With DFT (r2SCAN), we obtain for Pd2CuGe [Cmcm, No. 63] a mean Bader basin volume (Pd) of 15.8 Å³, a mean Bader basin volume (Cu) of 11.5 Å³ and a mean Bader basin volume (Ge) of 13.1 Å³. Calculations on Zr5Si3 [I4/mcm] with DFT (r2SCAN) yield a mean Bader basin volume (Zr) of 16.2 Å³ and a mean Bader basin volume (Si) of 23.6 Å³. With DFT (r2SCAN), we obtain for Ta2ZnC [P63/mmc, No. 194] a mean Bader basin volume (Ta) of 14.1 Å³, a mean Bader basin volume (Zn) of 17.7 Å³ and a mean Bader basin volume (C) of 11.0 Å³. Calculations on Tl2SrNpF8 [Pmmm, No. 47] with r²SCAN+U yield a mean Bader basin volume (Tl) of 29.3 Å³, a mean Bader basin volume (Sr) of 17.0 Å³, a mean Bader basin volume (Np) of 15.8 Å³ and a mean Bader basin volume (F) of 15.1 Å³. With DFT (r2SCAN), we obtain for Na3Ca3ReO8 [R-3m, No. 166] a mean Bader basin volume (Na) of 8.4 Å³, a mean Bader basin volume (Ca) of 12.2 Å³, a mean Bader basin volume (Re) of 8.6 Å³ and a mean Bader basin volume (O) of 16.8 Å³. Calculations on Y6SbTe2Se3 [C2/m, No. 12] with r²SCAN+rVV10 yield a mean Bader basin volume (Y) of 16.6 Å³, a mean Bader basin volume (Sb) of 40.4 Å³, a mean Bader basin volume (Te) of 39.8 Å³ and a mean Bader basin volume (Se) of 32.1 Å³. Calculations on ferruccite (NaBF4) [Cmcm] with DFT (r2SCAN) yield a mean Bader basin volume (Na) of 8.2 Å³, a mean Bader basin volume (B) of 1.0 Å³ and a mean Bader basin volume (F) of 15.1 Å³. Calculations on CrP5O15 [Pc, No. 7] with r²SCAN+U+rVV10 yield a mean Bader basin volume (Cr) of 7.6 Å³, a mean Bader basin volume (P) of 2.9 Å³ and a mean Bader basin volume (O) of 16.2 Å³. Calculations on Sr2CoMoO6 [P-1, No. 2] with r²SCAN+U yield a mean Bader basin volume (Sr) of 15.8 Å³, a mean Bader basin volume (Co) of 8.6 Å³, a mean Bader basin volume (Mo) of 8.2 Å³ and a mean Bader basin volume (O) of 12.6 Å³. With DFT (r2SCAN), we obtain for Li3RhO4 [C2/m, No. 12] a mean Bader basin volume (Li) of 2.9 Å³, a mean Bader basin volume (Rh) of 10.1 Å³ and a mean Bader basin volume (O) of 12.9 Å³. Calculations on La2AuIn [P4/mmm, No. 123] with DFT (r2SCAN) yield a mean Bader basin volume (La) of 24.5 Å³, a mean Bader basin volume (Au) of 31.3 Å³ and a mean Bader basin volume (In) of 35.1 Å³. With DFT (r2SCAN), we obtain for Ca4Al2Sn5 [P2/m] a mean Bader basin volume (Ca) of 15.9 Å³, a mean Bader basin volume (Al) of 20.8 Å³ and a mean Bader basin volume (Sn) of 40.1 Å³. Calculations on Ga4Sn [I4/mmm, No. 139] with DFT (r2SCAN) yield a mean Bader basin volume (Ga) of 18.8 Å³ and a mean Bader basin volume (Sn) of 26.8 Å³. With DFT (r2SCAN), we obtain for CaAg2O4 [Pbcm, No. 57] a mean Bader basin volume (Ag) of 14.5 Å³, a mean Bader basin volume (Ca) of 11.6 Å³ and a mean Bader basin volume (O) of 12.6 Å³. Calculations on Y3Pt2Zn9 [Immm] with DFT (r2SCAN) yield a mean Bader basin volume (Y) of 15.6 Å³, a mean Bader basin volume (Pt) of 24.0 Å³ and a mean Bader basin volume (Zn) of 16.5 Å³. With DFT (r2SCAN), we obtain for Hf2WFe5B2 [P4/mbm] a mean Bader basin volume (Hf) of 11.9 Å³, a mean Bader basin volume (W) of 15.4 Å³, a mean Bader basin volume (Fe) of 11.7 Å³ and a mean Bader basin volume (B) of 8.6 Å³. With r²SCAN+rVV10, we obtain for Cs3Sc2CrTe6 [C2/m] a mean Bader basin volume (Cs) of 37.9 Å³, a mean Bader basin volume (Sc) of 12.1 Å³, a mean Bader basin volume (Cr) of 13.0 Å³ and a mean Bader basin volume (Te) of 43.7 Å³. Calculations on Mg5Sn2 [Cmcm, No. 63] with DFT (r2SCAN) yield a mean Bader basin volume (Mg) of 11.0 Å³ and a mean Bader basin volume (Sn) of 55.6 Å³. With DFT (r2SCAN), we obtain for La5FePb3 [P63/mcm, No. 193] a mean Bader basin volume (La) of 26.7 Å³, a mean Bader basin volume (Fe) of 25.9 Å³ and a mean Bader basin volume (Pb) of 44.3 Å³. Calculations on CuZnPdO4 [Imma, No. 74] with r²SCAN+U yield a mean Bader basin volume (Cu) of 9.0 Å³, a mean Bader basin volume (Zn) of 10.8 Å³, a mean Bader basin volume (Pd) of 10.7 Å³ and a mean Bader basin volume (O) of 11.4 Å³. Calculations on SrAgGa3 [I4mm, No. 107] with DFT (r2SCAN) yield a mean Bader basin volume (Sr) of 19.4 Å³, a mean Bader basin volume (Ag) of 24.4 Å³ and a mean Bader basin volume (Ga) of 21.0 Å³. Calculations on Co3Pt [I4/mmm, No. 139] with DFT (r2SCAN) yield a mean Bader basin volume (Co) of 10.4 Å³ and a mean Bader basin volume (Pt) of 17.3 Å³. Calculations on Ag2FeGeS4 [I-42m, No. 121] with DFT (r2SCAN) yield a mean Bader basin volume (Ag) of 21.7 Å³, a mean Bader basin volume (Fe) of 13.5 Å³, a mean Bader basin volume (Ge) of 13.5 Å³ and a mean Bader basin volume (S) of 25.2 Å³. Calculations on Mn2Sc2O7 [Fd-3m] with r²SCAN+U yield a mean Bader basin volume (Mn) of 6.6 Å³, a mean Bader basin volume (Sc) of 8.5 Å³ and a mean Bader basin volume (O) of 11.4 Å³. With DFT (r2SCAN), we obtain for Ba2Pd4Sn3Ge [P-4m2, No. 115] a mean Bader basin volume (Ba) of 25.9 Å³, a mean Bader basin volume (Pd) of 23.4 Å³, a mean Bader basin volume (Sn) of 23.7 Å³ and a mean Bader basin volume (Ge) of 21.4 Å³. Calculations on Sc2Co3Pd [P63/mmc, No. 194] with DFT (r2SCAN) yield a mean Bader basin volume (Sc) of 11.0 Å³, a mean Bader basin volume (Co) of 15.2 Å³ and a mean Bader basin volume (Pd) of 20.7 Å³. Calculations on K2Cu2MnCl6 [C2/m, No. 12] with r²SCAN+U+rVV10 yield a mean Bader basin volume (K) of 21.8 Å³, a mean Bader basin volume (Cu) of 15.2 Å³, a mean Bader basin volume (Mn) of 11.3 Å³ and a mean Bader basin volume (Cl) of 30.1 Å³. Calculations on Y5RhS4 [I4/mmm, No. 139] with DFT (r2SCAN) yield a mean Bader basin volume (Y) of 15.3 Å³, a mean Bader basin volume (Rh) of 31.1 Å³ and a mean Bader basin volume (S) of 27.2 Å³. With DFT (r2SCAN), we obtain for Zr2Mo3Co [R-3m, No. 166] a mean Bader basin volume (Zr) of 14.7 Å³, a mean Bader basin volume (Mo) of 19.3 Å³ and a mean Bader basin volume (Co) of 16.0 Å³. With DFT (r2SCAN), we obtain for W2SiP [P4mm, No. 99] a mean Bader basin volume (W) of 14.9 Å³, a mean Bader basin volume (Si) of 11.6 Å³ and a mean Bader basin volume (P) of 14.1 Å³. With DFT (r2SCAN), we obtain for LaNiPtAl5 [Imm2, No. 44] a mean Bader basin volume (La) of 22.6 Å³, a mean Bader basin volume (Ni) of 28.8 Å³, a mean Bader basin volume (Pt) of 36.9 Å³ and a mean Bader basin volume (Al) of 10.9 Å³. Calculations on Zn2Ga3Sn [Cmcm, No. 63] with DFT (r2SCAN) yield a mean Bader basin volume (Zn) of 15.5 Å³, a mean Bader basin volume (Ga) of 18.4 Å³ and a mean Bader basin volume (Sn) of 24.7 Å³.